Calculated properties

With r2SCAN+rVV10, we obtain for changchengite (BiIrS) a ΔHf of -0.36 eV per atom.

Calculations on Sc2InAl5 (space group P4/mmm) (spin-orbit: if heavy) with phonons alone in r2SCAN, at 300 K yield a phonon-limited electrical resistivity at 300 K (r2SCAN, including any spin-orbit correction) of 8.21 micro-ohm cm and an electron mean free path λ at 300 K (r2SCAN, with any SOC correction) of 18.6 nm.

With an independent-particle absorption spectrum (r2SCAN, shifted to HSE06's gap), we obtain for TaW5ReS22 (space group P1) a theoretical absorption onset relative to the band gap of 0.47 eV, a double refraction for 589 nm light of 0.863 and a refractive index n (λ = 589 nm) of 3.22.

Calculations on MgCdS2 (space group P3m1) (temperature: 300) with r2SCAN+rVV10 yield a directionally averaged lattice thermal conductivity κl at 300 K for a monoisotopic composition (Peierls–Boltzmann equation, r2SCAN) of 8.33 W m⁻¹ K⁻¹, a four-phonon (4ph) share of scattering among the phonons responsible for heat transport at 300 K from the Peierls–Boltzmann equation in r2SCAN of 19.9 % and a cutoff MFP giving half of the total lattice thermal conductivity at 300 K by the BTE with the r2SCAN meta-GGA of 31.7 nm.